{"compound": "Mo6V12Ti", "space_group": "P-1, triclinic", "method": "DFT (r2SCAN)", "magnetisation [T]": 0.040, "spin polarisation at Fermi level [%]": -1}